Computed values

r²SCAN-D4/SMD//B3LYP-D4 gives the aqueous cleavage of the Si-O bond of Si(OSiH3)(OH)2-OSiH3 (a cluster model of SiO2) by H2F3⁻ (3 further explicit waters, etchant at 1 mol/L, associative path) (remark: this method missed its lab check) a Gibbs energy of the reactant complex relative to the separated reactants (25 °C) of 0.0 kJ/mol, a Gibbs energy of the first transition state relative to the separated reactants (Si-F forms, 25 °C) of 41.5 kJ/mol, a Gibbs energy of the intermediate relative to the separated reactants (adduct, 25 °C) of 18.8 kJ/mol, a Gibbs energy of the second transition state relative to the separated reactants (Si-O breaks and 2 H transfers, 25 °C) of 28.4 kJ/mol and a Gibbs energy of the product complex relative to the separated reactants (25 °C) of -0.8 kJ/mol. DLPNO-CCSD(T)/CBS//B3LYP-D4 plus ωB97M-V/SMD solvation gives the aqueous reaction of [B(OH)2F-F]⁻ with OH⁻ that breaks the B–F bond (microsolvated by 3 additional H2O, c(etchant) = 1 mol/L, dissociative path) (remark: this method missed its lab check; continuum solvation is poor at so high a charge) a Gibbs energy of the reactant complex relative to the separated reactants (25 °C) of 32.8 kJ/mol, a Gibbs energy of the first transition state relative to the separated reactants (B-F breaks, 25 °C) of 70.9 kJ/mol, a Gibbs energy of the intermediate relative to the separated reactants (with the bond broken and nothing in its place, 25 °C) of 37.7 kJ/mol, a Gibbs energy of the second transition state relative to the separated reactants (B-O forms and H transfer, 25 °C) of 84.5 kJ/mol and a Gibbs energy of the product complex relative to the separated reactants (25 °C) of 2.0 kJ/mol. PBE0-D3(BJ)/SMD//B3LYP-D4 predicts that the Si(NH2)(OH)2-OSiH3 + HF2⁻ reaction in water (Si–O cleavage, silicon oxynitride cluster model) (explicit solvation by 3 further H2O, 1 mol dm⁻³ etchant, by an associative mechanism) (remark: this method missed its lab check) has a Gibbs energy of the reactant complex relative to the separated reactants (25 °C) of 4.4 kJ/mol, a Gibbs energy of the first transition state relative to the separated reactants (Si-F forms, 25 °C) of 41.1 kJ/mol, a Gibbs energy of the first intermediate relative to the separated reactants (adduct, 25 °C) of -23.0 kJ/mol, a Gibbs energy of the second transition state relative to the separated reactants (Si-F forms, 25 °C) of 33.7 kJ/mol, a Gibbs energy of the second intermediate relative to the separated reactants (adduct, 25 °C) of -11.4 kJ/mol and a Gibbs energy of the third transition state relative to the separated reactants (Si-O breaks, 25 °C) of 40.6 kJ/mol. ωB97M-V/SMD//B3LYP-D4 predicts that the aqueous cleavage of the Si-N bond of Si(NH2)3-NHSiF3 (a cluster model of silicon nitride) by HF2⁻ (3 further explicit waters, etchant at 1 mol/L, associative path) (remark: this method missed its lab check) has a Gibbs energy of the reactant complex relative to the separated reactants (25 °C) of 21.7 kJ/mol, a Gibbs energy of the first transition state relative to the separated reactants (Si-F forms, 25 °C) of 44.9 kJ/mol, a Gibbs energy of the first intermediate relative to the separated reactants (adduct, 25 °C) of -33.1 kJ/mol, a Gibbs energy of the second transition state relative to the separated reactants (2 H transfers, 25 °C) of 45.1 kJ/mol, a Gibbs energy of the second intermediate relative to the separated reactants (adduct, 25 °C) of 44.6 kJ/mol and a Gibbs energy of the product complex relative to the separated reactants (25 °C) of -10.4 kJ/mol. ωB97M-V/SMD//B3LYP-D4 predicts that the splitting of the Si–Cl bond in Si(SiH3)3–Cl (a cluster mimicking Si after halogen-based etching) on reaction with HF under aqueous conditions (explicit solvation by 3 further H2O, 1 mol dm⁻³ etchant, by an associative mechanism) (remark: this method missed its lab check) has a Gibbs energy of the reactant complex relative to the separated reactants (25 °C) of 25.2 kJ/mol, a Gibbs energy of the first transition state relative to the separated reactants (Si-F forms, 25 °C) of 29.2 kJ/mol, a Gibbs energy of the intermediate relative to the separated reactants (adduct, 25 °C) of 16.0 kJ/mol and a Gibbs energy of the product complex relative to the separated reactants (25 °C) of -5.1 kJ/mol. PBE0-D3(BJ)/SMD//B3LYP-D4 predicts that NH3-mediated hydrolytic cleavage of the Si–F bond of Si(OH)3-F in water (explicit solvation by 3 further H2O, 1 mol dm⁻³ etchant, by an associative mechanism) (remark: this method missed its lab check) has a Gibbs energy of the reactant complex relative to the separated reactants (25 °C) of 6.0 kJ/mol, a Gibbs energy of the first transition state relative to the separated reactants (Si-O forms, 25 °C) of 38.3 kJ/mol, a Gibbs energy of the first intermediate relative to the separated reactants (adduct, 25 °C) of 22.1 kJ/mol, a Gibbs energy of the second transition state relative to the separated reactants (H transfer, 25 °C) of 28.3 kJ/mol, a Gibbs energy of the second intermediate relative to the separated reactants (adduct, 25 °C) of 10.8 kJ/mol and a Gibbs energy of the third transition state relative to the separated reactants (Si-F breaks, 25 °C) of 30.9 kJ/mol. PBE0-D3(BJ)/SMD//B3LYP-D4 predicts that Ge–Si bond cleavage in Ge(SiH3)3-SiH3 (a cluster model of SiGe) by HF2⁻ in aqueous solution (3 extra explicit H2O, [etchant] = 1 M, direct route, no adduct) (remark: this method missed its lab check) has a Gibbs energy of the reactant complex relative to the separated reactants (25 °C) of 32.1 kJ/mol, a Gibbs energy of the transition state relative to the separated reactants (Si-F forms, Ge-F forms, Ge-Si breaks and H transfer, 25 °C) of 187.3 kJ/mol and a Gibbs energy of the product complex relative to the separated reactants (25 °C) of 67.4 kJ/mol. r²SCAN-D4/SMD//B3LYP-D4 gives the aqueous cleavage of the Si-N bond of Si(OH)2-NH in the ring Si(OH)2NH(SiH2NH)2 (a cluster model of silicon nitride) by water (3 additional explicit water molecules, pure water, direct pathway without an adduct) (remark: this method missed its lab check) a Gibbs energy of the reactant complex relative to the separated reactants (25 °C) of 6.9 kJ/mol, a Gibbs energy of the transition state relative to the separated reactants (Si-O forms, Si-N breaks and 3 H transfers, 25 °C) of 84.3 kJ/mol and a Gibbs energy of the product complex relative to the separated reactants (25 °C) of -32.9 kJ/mol. ωB97M-V/SMD//B3LYP-D4 gives Ga–N bond cleavage in [Ga(OH)3–NH2]⁻ (a cluster model of GaN in alkaline solution) by aqueous HF2⁻ (plus 3 explicit H2O, etchant conc. 1 M, route beginning with attachment of the incoming group to the metal) (remark: this method missed its lab check; continuum solvation is poor at so high a charge; includes the metal's uptake of water; the metal may hold too few waters) a Gibbs energy of the reactant complex relative to the separated reactants (25 °C) of -33.6 kJ/mol, a Gibbs energy of the first transition state relative to the separated reactants (Ga-F forms, 25 °C) of -18.5 kJ/mol, a Gibbs energy of the intermediate relative to the separated reactants (with the bond whole and a new group other than water on the metal, 25 °C) of -47.9 kJ/mol, a Gibbs energy of the second transition state relative to the separated reactants (Ga-N breaks, 25 °C) of -32.0 kJ/mol and a Gibbs energy of the product complex relative to the separated reactants (25 °C) of -36.8 kJ/mol. DLPNO-CCSD(T)/CBS//B3LYP-D4 plus ωB97M-V/SMD solvation gives the aqueous cleavage of the Si-H bond of Si(SiH3)(CH3)(OH)-H (a cluster model of silicon with carbon) by HF (3 further explicit waters, etchant at 1 mol/L, associative path) (remark: this method missed its lab check) a Gibbs energy of the reactant complex relative to the separated reactants (25 °C) of 24.6 kJ/mol, a Gibbs energy of the intermediate relative to the separated reactants (adduct, 25 °C) of 83.8 kJ/mol, a Gibbs energy of the second transition state relative to the separated reactants (Si-H breaks and H transfer, 25 °C) of 79.4 kJ/mol and a Gibbs energy of the product complex relative to the separated reactants (25 °C) of -82.0 kJ/mol. PBE0-D3(BJ)/SMD//B3LYP-D4 predicts that acid hydrolysis of the Al–O bond in the Al2O3 cluster model AlF2(H2O)-OAl(OH)2(H2O) by aqueous H3O⁺ (3 extra explicit H2O, [etchant] = 1 M, hydrolysis pathway) (remark: this method missed its lab check; includes the metal's uptake of water; the metal may hold too few waters; forms with a further bridge, which can be much lower, were left out) has a Gibbs energy of the reactant complex relative to the separated reactants (25 °C) of -31.6 kJ/mol, a Gibbs energy of the transition state relative to the separated reactants (Al-O breaks, 25 °C) of 18.3 kJ/mol and a Gibbs energy of the product complex relative to the separated reactants (25 °C) of -14.0 kJ/mol. ωB97M-V/SMD//B3LYP-D4 gives F⁻ attack on SiH3-OH with Si–O bond breaking in aqueous medium (explicit solvation by 3 further H2O, 1 mol dm⁻³ etchant, by an associative mechanism) (remark: this method missed its lab check) a Gibbs energy of the reactant complex relative to the separated reactants (25 °C) of 21.2 kJ/mol, a Gibbs energy of the first transition state relative to the separated reactants (Si-F forms, 25 °C) of 41.5 kJ/mol, a Gibbs energy of the intermediate relative to the separated reactants (adduct, 25 °C) of 30.0 kJ/mol and a Gibbs energy of the product complex relative to the separated reactants (25 °C) of 30.7 kJ/mol.